Calculated properties

Task: estimate the DFT-HSE06 result for the complex formed by an O vacancy defect and Zr on the Hf site in monoclinic hafnium dioxide (charge -1, spin 1/2, on the O site with 4 Hf at a mean 2.20 Å, about C1 symmetry, nucleus: Hf with 6 O at 2.02 to 2.28 Å, 3.28 Å from the atom with the most spin) (remark: hardly checked against measurements for such a metal; the orbital term is left out, and may be large; the isotropic part lacks core polarization).
Answer: isotropic ¹⁷⁷Hf hyperfine coupling a -5.08 MHz and axial ¹⁷⁷Hf hyperfine coupling b (A∥ = a + 2b) -2.62 MHz